{"compound": "freestanding (010)-oriented nonpolar Pbcn Hf0.5Zr0.5O2 thin film with a thickness of 2 cation layers", "system": "orientation given in the axes of a 4.9 × 5.7 × 5.2 Å cell, Hf planes alternating with Zr planes, both faces clean", "method": "r2SCAN+rVV10", "remark": "not checked against measurements; it may have no barrier to the lower form; only metastable", "⟨d_bond⟩ in cation layer 1 from the higher-E_vac face [Å]": 2.033, "⟨d_bond⟩ in cation layer 2 from the higher-E_vac face [Å]": 2.030}
{"compound": "non-crystalline InGaZnO4 formed by cooling at 3 kelvin per picosecond", "system": "O atom (bonded to 1 In and 2 Ga; 3.67 Å from the defect) at an O vacancy (charge +2; the missing O was bonded to 1 In, 1 Ga and 2 Zn; nearest metals Zn at 2.1 Å, Zn at 2.3 Å, In at 2.5 Å, Zn at 3.0 Å and Ga at 3.1 Å)", "method": "LAK on r2SCAN geometries", "remark": "such values missed their lab check; a learned potential made the glass; includes a lasting rearrangement of the glass", "¹⁷O quadrupole coupling constant (C_Q) [MHz]": 4.98}
{"compound": "gaseous RhOBr", "system": "name: bromooxorhodium", "method": "PBE0-D3(BJ)//ωB97X-D3(BJ)", "remark": "not checked against measurements; a ground state's spin is unsure", "adiabatic ionisation potential (AIP) [eV]": 9.65}
{"compound": "reaction Ir(MeCp)* → Ir(cyclo[C(CH2)CHCHCHCH])* + H* on Ir(111)", "method": "non-spin-polarized r2SCAN+rVV10//rev-vdW-DF2 in VASP", "remark": "the same calculation in rev-vdW-DF2 missed its lab check; these minima needn't be the lowest", "forward E_b with the local minimum just ahead of the TS on the path as initial state [eV]": 1.020, "reverse barrier height measured from the first local minimum past the saddle point [eV]": 0.065}
{"compound": "Si-for-Ni substitution at the coincidence-type interphase boundary between (110)-oriented NiAl and (0001)-oriented Ru", "system": "interfacial solute density of one atom per 0.93 nm², 8:15 surface cells in coincidence at 30°, ruthenium layer strained by -0.2% and -2.2%", "method": "DFT-r2SCAN", "remark": "this method missed its lab check; an idealized interface, with no sites tried inside the Ru; the conductor would break within itself first", "effect of solute on work of separation, per solute atom, Rice-Wang (positive = cohesion-enhancing, negative = embrittling), Ru-side fracture surface carrying the solute [eV]": 0.07, "areal change in interface separation energy caused by the solute, solute left on the Ru surface [J/m^2]": 0.01}
{"compound": "reactant complex of the gas-phase ligand exchange Ru(EtCp)2 + AlH3 → RuH(EtCp) + AlH2(EtCp)", "system": "spin-zero state", "method": "ωB97M-V//ωB97X-D3(BJ)", "remark": "not checked against measurements", "relative enthalpy at 298 K (vs. separated reactants) [kJ mol⁻¹]": -41.8}
{"compound": "single W adatom on the Cu(100) surface whose outermost layer is one-quarter Sn", "method": "transition-state theory on r2SCAN+rVV10", "remark": "not checked against measurements; the adatom is metastable, as it's lower once it enters or rearranges the surface; the added element's arrangement is assumed; the prefactor is assumed, and may be tenfold off; only a scale, as the barrier is under 3 kT", "atomic exchange rate per path, adatom with surface atom, at 25 °C [s⁻¹]": 1.2e+12, "atomic exchange rate per path, adatom with surface atom, at 100 °C [s⁻¹]": 1.3e+12, "atomic exchange rate per path, adatom with surface atom, at 250 °C [s⁻¹]": 1.3e+12, "atomic exchange rate per path, adatom with surface atom, at 400 °C [s⁻¹]": 1.4e+12}
{"compound": "CH3CH(CH3)O on Rh(111)", "method": "optB88-vdW//rev-vdW-DF2", "remark": "the same calculation in rev-vdW-DF2 missed its lab check", "formation energy relative to CH4(g), H2O(g) and H2(g) [eV]": 1.43}
{"compound": "amorphous SiO2 with 4.1 OH/nm²", "system": "reaction [C2H5O]* + MoCl5 → Cl* + [C2H5O]MoCl4 at a full inhibitor layer of ethanol (bound by EtOH + OH* → C2H5O* + H2O; 3.4 per nm²), less one molecule per cell,, in-plane cell area 1.45 nm²", "method": "r2SCAN+rVV10", "remark": "not checked against measurements; one patch of a glass that a learned potential made; the slab has a lower form", "transition-state energy relative to the separated reactants [eV]": 0.30, "activation energy from the adsorbed state [eV]": 1.38, "ΔE, separated reactants → adsorbed products [eV]": -0.56, "ΔE_rxn (separated reactants → separated products) [eV]": -0.03}
{"compound": "gas-phase ion-pair dissociation e⁻ + GaF2Cl → GaF2⁺ + Cl⁻ + e⁻", "method": "ωB97M-V//ωB97X-D3(BJ)", "remark": "not checked against measurements", "minimum energy thermochemically required for the reaction at 0 K [eV]": 9.77}
{"compound": "Si2H6* on Si-terminated TiSi(210) (cell axes b < c < a)", "method": "rev-vdW-DF2", "remark": "this method missed its lab check on binding energies; an adsorbate has partly split", "Gibbs adsorption energy within the harmonic approximation at 200 °C and 10 Pa [eV]": -0.57, "Gibbs adsorption energy within the harmonic approximation at 300 °C and 10 Pa [eV]": -0.30, "Gibbs adsorption energy within the harmonic approximation at 400 °C and 10 Pa [eV]": -0.02}
{"compound": "the reaction Rh(CH2CHCH2)(CO)2* + H* → Rh(CO)2* + CH3CHCH2* on Al/Rh-terminated RhAl(110)", "method": "optB88-vdW//rev-vdW-DF2", "remark": "this method puts whole depositions too far uphill", "reaction energy with each species adsorbed separately [eV]": -0.23}
{"compound": "α-Al2O3 (0001) (hydroxylated, bridging OH: 15.3 nm⁻²)", "system": "surface O atom (bonded to H and 2 Al, and to Mg of the adsorbate; donating 2 H bonds to O; 0.1 Å above the adsorbate-free surface's top heavy atom; one of 2 alike) beside intact adsorbed MgCp2, surface coverage 0.73 nm⁻²", "method": "r2SCAN+rVV10", "remark": "partly dissociated, with a bond stretched by over 18%", "internuclear distance of the oxygen-hydrogen bond [Å]": 0.98, "shortest O–Al bond length [Å]": 1.88, "distance from O to its farthest bonded Al neighbor [Å]": 2.02, "substrate–adsorbate bond distance d(O–Mg) [Å]": 2.09, "min. donated HB length (H···O) [Å]": 1.94}
{"compound": "CdTe", "space_group": "F-43m", "system": "γ-line for a rigid shift of 1/6[11-2] on the (111) plane, glide set, n = 10×10²⁰ cm⁻³", "method": "PBEsol on r2SCAN geometries", "remark": "not checked against measurements", "γ_usf with in-plane atomic positions held fixed and relaxation along the plane normal [mJ/m²]": 532, "GSFE at full slip (normal relaxation only) [mJ/m²]": 22.2}
{"compound": "surface-bound CH3N(CH3)CH2CHCH2 on aluminum-terminated θ-CuAl2(001)", "method": "detailed balance with unit sticking on rev-vdW-DF2", "remark": "this method missed its lab check on binding energies", "log10(k_des/s⁻¹) at 200 °C": -0.4, "log10(k_des/s⁻¹) at 300 °C": 3.0, "log10(k_des/s⁻¹) at 400 °C": 5.4}
{"compound": "gas-phase dissociative electron attachment e⁻ + SiF3(OEt) → SiF2(OEt)⁻ + F", "method": "B2GP-PLYP-D3(BJ)//ωB97X-D3(BJ)", "remark": "not checked against measurements", "minimum energy thermochemically required for the reaction at 0 K [eV]": 5.04}
{"compound": "rutile cell of 8 TiO2 formula units in which cerium replaces 3 of the titanium atoms", "system": "stress-free C2 structure, single quasirandom configuration, undistorted rutile axes chosen so that a ≤ b", "method": "DFT-PBEsol", "remark": "not checked against measurements", "lattice parameter along the a axis [Å]": 4.882, "unit-cell edge length b [Å]": 4.882, "length of lattice vector c [Å]": 3.177, "cell volume divided by the number of formula units [Å^3]": 37.78, "maximum deviation of the cell angles from 90° [°]": 3.8}
{"compound": "transfer of one H atom from adsorbed cyclo[C(CH2CH3)(SiH)CHCHCHCH] to the surface, giving cyclo[C(CH2CH3)(Si)CHCHCHCH]*, on the silicon-terminated (111) facet of NiSi2", "method": "RPBE//rev-vdW-DF2", "intrinsic activation energy of the surface step, from the adsorbed reactant [eV]": 0.79}
{"compound": "initially clean Si(100)-p(2×2) (asymmetric dimers) with 5.1 Cl/nm² added", "system": "recoil ejection of SiCl from the surface, SiCl recoiling as a unit along the outward normal, bound to the surface by 3 Si–Si bonds, its Si initially 1.94 Å below the uppermost atom, 1.18 nm² supercell at 0 K", "method": "HSE06 on r2SCAN geometries", "remark": "the same calculation in r2SCAN missed its lab check on differences between elements' cohesive energies", "unrelaxed binding energy of SiCl (cost of removal as a neutral unit, all atoms fixed) [eV]": 6.21}
{"compound": "Mo", "space_group": "Im-3m", "system": "I on Mo's site", "method": "RPBE + defect scattering theory", "dρ_0/dc (c → 0) [μΩ cm per at.%]": 7.59}
{"compound": "unimolecular decomposition of FeCl⁻ to Fe and Cl⁻ in vacuum", "method": "ωB97M-V//ωB97X-D3(BJ)", "remark": "not checked against measurements", "dissociation energy at 0 K [eV]": 1.51}
{"compound": "reaction NF2Br(g) + e⁻ → NF2⁺(g) + Br(g) + 2e⁻", "method": "PBE0-D3(BJ)//ωB97X-D3(BJ)", "remark": "not checked against measurements", "minimum energy thermochemically required for the reaction at 0 K [eV]": 12.65}
{"compound": "Ru(CH2CHCHCH2)(CO)3* + O* -> Ru(CH2CHCHCH2)(CO)2* + CO2* on Ru (0001)", "method": "rev-vdW-DF2", "remark": "the saddle is only one stage's, and another may be higher; DFT didn't follow the whole path", "ruthenium-oxygen distance in the activated complex (bond being broken) [Å]": 2.32, "carbon-oxygen distance in the activated complex (bond being formed) [Å]": 1.74, "magnitude of the imaginary vibrational wavenumber at the saddle point, slab kept rigid [1/cm]": 492, "q_Bader(ads) at the TS [e]": -1.36, "ZPE difference between transition state and initial state [eV]": 0.01}
{"compound": "Cu2O(100) with a bridging OH density of 5.6 nm⁻², as a model of the native oxide on Cu", "system": "reaction O-H* + RuO4 → O* and (RuO4·H)*, in-plane cell area 1.43 nm²", "method": "r2SCAN+rVV10", "remark": "its electronic state is in doubt", "final-state (FS) bond length of the new H–O bond [Å]": 0.98}
{"compound": "O vacancy with added F near the interface of amorphous HfO2 on monolayer WSe2", "system": "2.0 Å from interface 1 on the amorphous HfO2 side", "method": "r2SCAN+rVV10", "remark": "one site in one model; shallow levels aren't counted; includes a wider rearrangement of the stack", "stable net charge for a Fermi energy anywhere between the band edges of the WSe2 monolayer [e]": 1}
{"compound": "the gas-phase dissociation H2CS → CH2 + S", "method": "PBE0-D3(BJ)//ωB97X-D3(BJ)", "remark": "not checked against measurements", "energy required to break the bond at T = 0 K [eV]": 5.47}
{"compound": "zinc-blende GaSb", "space_group": "F-43m", "system": "Hf on Ga's site", "method": "r2SCAN+rVV10", "d_NN(Hf–Sb) at q = +1 [Å]": 2.77, "off-center distance of the Hf dopant, charge state +1 [Å]": 0.18, "d_NN(Hf–Ga) at q = 0 [Å]": 2.79, "off-center distance of the Hf dopant, charge state 0 [Å]": 2.45, "d_NN(Hf–Ga) at q = -1 [Å]": 2.76, "off-center distance of the Hf dopant, charge state -1 [Å]": 2.48}
{"compound": "amorphous Al2O3 on the (-201) surface of β-Ga2O3", "system": "O atom (bonded to 3 Al at 1.80 to 1.82 Å; 5.7 Å into the amorphous Al2O3 from the interface) in a stack", "method": "HSE06 ΔSCF", "remark": "atoms' shifts narrowly missed their lab check; one small model of the interface; the glass has partly ordered; includes this model's interface dipole", "O 1s CLS vs. the average BE in the β-Ga2O3 interior [eV]": 0.65}
{"compound": "amorphous In-Ga oxide (In:Ga = 3:1)", "system": "In atom (neighbours O at 2.02, 2.10, 2.16, 2.21 and 2.28 Å; nearest metal In at 2.97 Å; 4.62 Å from the defect) at an O vacancy (charge +1; the missing O was bonded to 2 In and 1 Ga; nearest metals Ga at 1.8 Å, In at 2.5 Å, In at 2.6 Å, Ga at 2.9 Å and In at 3.6 Å)", "method": "LAK on r2SCAN geometries", "remark": "not checked against measurements; a learned potential made the glass; it may ionize in a larger cell; the isotropic part lacks core polarization; this form is never the stable one in HSE06", "A_iso(¹¹⁵In) [MHz]": 69.4, "principal ¹¹⁵In hyperfine coupling constant of least magnitude [MHz]": 67.9, "¹¹⁵In hyperfine coupling tensor principal component (intermediate in magnitude) [MHz]": 68.3, "¹¹⁵In A-tensor principal value (largest by absolute value) [MHz]": 71.9}
{"compound": "bare monoclinic HfO2(-111)", "system": "recoil ejection of Hf from the surface, kick along the outward normal to the Hf atom, which has 6 Hf-O bonds to the surface and lies 0.91 Å below the highest atom, 1.31 nm² cell at 0 K", "method": "HSE06 on r2SCAN geometries", "remark": "not checked against measurements", "energy cost of removing a neutral hafnium atom with all atomic positions fixed [eV]": 24.69}
{"compound": "aqueous [CdCl4]²⁻ ion", "system": "tetrahedral configuration, multiplicity 1", "method": "B3LYP-D4/C-PCM with no outer waters", "largest harmonic vibrational wave number ν̃ [1/cm]": 234}
{"compound": "TiN(111) surface with 1 ML of NH at the lattice positions of the next N layer", "system": "reaction N-H* + MoO2Cl2 → N-MoOCl2(OH)*, 0.93 nm² supercell, gas pressure 10 Pa", "method": "transition-state theory on rev-vdW-DF2//r2SCAN+rVV10", "remark": "this method missed its lab check on sticking probabilities", "log k_b (base 10, backward reaction, s⁻¹) at 250 °C": 4.4}